{"compound": "BSe", "space_group": "P-3m1", "method": "HSEsol", "electron effective mass [mₑ]": 0.34}
{"compound": "Ag4ZnIn2", "space_group": "C2/m", "method": "DFT (PBEsol)", "enthalpy of formation [eV/atom]": 0.00}
{"compound": "TiTaC", "space_group": "R3m, no. 160", "system": "Hf dopant on a Ta site (site 1 of 2), 1 in 8", "method": "r2SCAN meta-GGA", "DOS within ~0.4 eV of E_F [states/eV per atom]": 0.588}
{"compound": "MgZr4Se8", "space_group": "C2/m", "system": "S substituting for Se (site 1 of 3), 1 in 16", "method": "r2SCAN meta-GGA", "lattice constant a [angstrom]": 12.99, "cell parameter along the b axis [angstrom]": 7.528, "unit-cell parameter c [angstrom]": 9.097, "average nearest-neighbor distance at the 4-coordinate dopant site [angstrom]": 2.621, "volume change per atom [%]": -0.845}
{"compound": "CaCu4Zn4(101) surface", "space_group": "I4/m, no. 87", "system": "11.4 Å film", "method": "HSE06 hybrid DFT", "remark": "doubtful: it includes the strain energy of another functional's geometry", "E_surf [J m⁻²]": 1.09}
{"compound": "CeAu4ZnGa", "space_group": "I-4m2, no. 119", "method": "WC", "DOS within ~0.4 eV of E_F [states/eV per atom]": 1.505, "electron spin polarization in an energy window around E_F [%]": 41.26, "largest single-site spin moment (m_max) [μ_B]": 0.476}
{"compound": "La2MoO6", "space_group": "P21/c, no. 14", "system": "neutral La-site vacancy, 36-atom cell", "method": "DFT (PBEsol)", "net magnetic moment of the simulation cell (spin only) [μ_B]": 3, "largest single-site spin moment (m_max) [μ_B]": 0.593}
{"compound": "CsSnS3", "system": "(110) thin film, about 7 Å thick, with Te for the outermost S", "method": "WC", "ionization potential [eV]": 4.95}
{"compound": "Ni3AuBi8(0001) surface", "space_group": "R-3, no. 148", "system": "7.5 Å film", "method": "HISS", "calculated VBM–CBM gap [eV]": 0.00}
{"compound": "Heusler ErAg2In(110) surface", "system": "4.9 Å film", "method": "DFT (PBEsol)", "⟨d_NN⟩ [angstrom]": 2.892, "vertical distance between the film's topmost and bottommost nuclei [angstrom]": 2.803, "minimum interatomic distance [angstrom]": 2.861}
{"compound": "Hf2SnSb3", "space_group": "P-4m2", "system": "neutral Sb vacancy (8-fold site), 24-atom cell", "method": "OFR2", "DOS within ~0.4 eV of E_F [states/eV per atom]": 0.436}
{"compound": "Sn8Si7C", "space_group": "P1, no. 1", "system": "neutral Sn-on-Si antisite (site 7 of 7), 32-atom cell, from the pure elements", "method": "DFT-LDA", "formation energy [eV]": 0.25}
{"compound": "SrTcO3", "space_group": "C2/m", "method": "MACE-MPA-0 (machine-learned potential)", "compression modulus [GPa]": 74}
{"compound": "Mg5Pt3(101) surface", "space_group": "I4/mcm, no. 140", "system": "9.4 Å film", "method": "r2SCAN+SOC", "remark": "doubtful", "DOS within ~0.2 eV of E_F [states/eV per atom]": 0.394}
{"compound": "ZrNb3Al2C2(11-20) surface", "space_group": "P3m1, no. 156", "system": "4.7 Å film", "method": "PET-OMAD-S (machine-learned potential)", "E_surf [J m⁻²]": 2.52}
{"compound": "Mg3V2O8", "space_group": "Cmce", "system": "P substituting for O (site 1 of 3), 1 in 16", "measured": "undoped Mg3V2O8 (Cmce): optical gap 3.85 eV (fundamental absorption boundary, optical absorption)", "method": "HSE12", "remark": "doubtful: the run may have ended in a false, metastable or unconverged electronic or spin state", "calculated largest eigenvalue gap in the neighborhood of the Fermi level [eV]": 1.581, "largest single-site spin moment (m_max) [μ_B]": 0.449}